methylated amorphous SiO2 with 2.8 × 10¹⁴ Si-CH3/cm² and 1.4 × 10¹⁴ OH/cm² (SiOCH model), reaction O-H* + MoO2Cl2 → O-MoO2Cl* + HCl at a full inhibitor layer of acetylacetone (enol) (bound by Hacac + OH* → C5H7O2* + H2O; 0.7 per nm²), lateral cell area 1.45 nm², under 10 Pa of gas | transition-state theory on ωB97M-V//r2SCAN+rVV10 (remark: not checked against measurements; one patch of a glass that a learned potential made; the slab may have a lower form; with estimated vibrations) | Arrhenius activation energy of the surface reaction starting from the adsorbed state at 400 °C: 1.87 eV | log10 k_fwd (k_fwd in s⁻¹, adsorbed reactant) at 400 °C: -1.7 | log10 of the backward rate constant (s⁻¹) at 400 °C: 4.7 | log10 of the reactive uptake coefficient at 400 °C: -15.4
Pca2₁ Hf0.5Zr0.5O2 with an uncompensated oxygen-vacancy concentration of 6.25% of the O sublattice, relaxed lattice parameters and positions (zero stress), one Hf16Zr16O60 SQS, no configurational averaging | r2SCAN+rVV10 | density: 8.247 g/cm^3 | effective polar phonon wavenumber: 320 1/cm
amorphous Si3N4 with 4.3 NH2 and 4.3 NH per nm², isopropoxodimethylaluminium adsorbed, 1.16 nm² cell | transition-state theory on rev-vdW-DF2//r2SCAN+rVV10 (remark: not checked against measurements; one patch of a glass that a learned potential made; the slab has a lower form) | k_B T² d ln k_des/dT for molecular desorption at 250 °C: 1.65 eV | log10(k_des/s⁻¹) for molecular desorption at 150 °C: 0.7 | log10(k_des/s⁻¹) for molecular desorption at 250 °C: 4.5 | log10(k_des/s⁻¹) for molecular desorption at 350 °C: 7.0 | log10(k_des/s⁻¹) for molecular desorption at 450 °C: 8.8
gaseous NiO2⁺, doublet, cation of: nickel dioxide | ωB97X-D3(BJ) | ZPE: 0.074 eV
BH3 on O-precovered Ir(111) (quarter monolayer, fcc hollows, 2×2 periodicity), coverage 0.98 per nm², reacted: split into B (on Ir and O), 2 × H (on Ir) and OH (with O from the surface, unbound), 3 B-H bonds opened | vdW-DF2 (remark: not checked against measurements; counts from the monomer, though the vapour can be largely dimers; other products may be lower) | E_ads for reactive adsorption from the gas phase (negative if exothermic): -2.97 eV
monoclinic HfO2(010) between W(110) electrodes with 5.6 more O per nm², O atom (bonded to 4 Hf at 2.10 to 2.22 Å; 3.2 Å from the defect's centre; 4.3 Å into the monoclinic HfO2(010) from the electrode's outer plane) at interstitial O (1.5 Å into the monoclinic HfO2(010) from the electrode's outer plane) in a stack | LAK ΔSCF on r2SCAN geometries (remark: atoms' shifts narrowly missed their lab check; one small model of the interface; the oxide's binding energies are probably too high) | O 1s BE (vs. E_F, calibrated to one measured line): 531.46 eV
isolated neutral F–Ru diatomic system, most stable electronic state found, E = 0 for the dissociated atoms | scalar-relativistic Hartree-Fock (remark: not checked against measurements) | potential energy of interaction with the atoms 1.1 Å apart: 30.88 eV | potential energy of interaction with the atoms 1.2 Å apart: 18.12 eV | potential energy of interaction with the atoms 1.3 Å apart: 9.949 eV | potential energy of interaction with the atoms 1.4 Å apart: 4.909 eV | potential energy of interaction with the atoms 1.5 Å apart: 1.718 eV | potential energy of interaction with the atoms 1.6 Å apart: -0.621 eV
first intermediate in the aqueous cleavage of the Si-O bond of Si(OH)2-O in the ring Si(OH)2O(Si(OH)2O) (a cluster model of strained SiO2) by HF with H3O⁺, 3 further explicit waters, etchant at 1 mol/L, its parts already together, associative path; at this point: adduct | B3LYP-D4/C-PCM | Si–O distance to the leaving group: 1.792 Å | Si-F bond length (entering group): 1.667 Å | angle between the newly bound group and the leaving group at the reaction center: 88 degrees